Formula; System; Theory; Remark; Result
OH-terminated α-cristobalite SiO2(101) with 4.9 single Si-OH groups per nm²; "band of the bend of CH bonded to two C and Hf (mixed with the C-C stretch of CH bonded to two C and Hf; the 4th highest in wavenumber of 6 such; 2 modes per cell) at the reacting site after the step O-Hf(C5H5)(NMe2)2* → O-HfH(C5H5)(NMe2)* + MeN=CH2 (earlier: HfCp(NMe2)3 binds at O-H and loses NMe2 as HNMe2), 1.6 nm² cell"; GGA-PBEsol; "such values missed their lab check in r2SCAN+rVV10; the product may have lower forms"; intensity-weighted mean harmonic frequency 1000 1/cm
Si (001) (2×1 phase, H-capped elsewhere); band of the Ge-Si stretch of SiH3 bonded to Ge (one mode per cell) at the reacting site after the step SiH3CH3(g) → SiH3* + CH3* (at neighbouring atoms of two dimers in one row (bare Ge and bare Ge)), 2.4 nm² cell; r2SCAN+rVV10; the product may have lower forms; "ω_harm 350 1/cm; harmonic wavenumber ν̃ of the deuterated analogue (D instead of H) 338 1/cm"